DFT results

Compound & Space group & Case & Method & Remark & Calculated band gap [eV] \\
\hline
CaPtPdIn & F-43m & - & r2SCAN+SOC & - & 0.00 \\
Sr3Ga2O6 & I4/mmm & (101) surface, 3.8 Å film & HSE06 & - & 3.49 \\
Ba2Sr3Pd & Immm & (100) surface, 11.0 Å film & r2SCAN+SOC & - & 0.00 \\
Cs2K2OsO4 & C2/m, No. 12 & (010) face, film 9.6 angstroms in thickness & AM05 & doubtful: the gap is so narrow that the bands may be crossed or inverted & 0.07 \\
RbYTlInI6 & R3 & - & DD-RSH-CAM & - & 4.14 \\
MoAlSb & I4mm, No. 107 & (100) face, film 8.6 angstroms in thickness & PBEsol & - & 0.00 \\
VGe3O8 & Immm, No. 71 & - & HSE06 & - & 3.10 \\
SrMnTeO6 & P312, No. 149 & (11-20) face, film 5.1 angstroms in thickness & r2SCAN+rVV10 & - & 1.45 \\
AgAl3 & P4/nmm & - & mBEEF & - & 0.00 \\
HfPtNiZn & I-4m2, No. 119 & - & r2SCAN & - & 0.00 \\
MgAg2GeSe4 & I-4 & (100) surface, 14.8 Å film & r2SCAN & - & 1.18 \\
ZrPd2Cu & Pmmn, No. 59 & (001) face, film 9.7 angstroms in thickness & HSE06 & - & 0.00 \\